First-principles data

Crystal; Symmetry; Case; Functional; Remark; Full width at half maximum of the emission band at 0 K for hole capture at charge -1 [eV]
orthorhombic HfO2 (hafnium oxide); Pca2_1; Hf-site W, net spin 2 μB at charge 0 and 3 μB at charge -1; HISS; "a lower electronic state was found; such values missed their lab check"; 0.50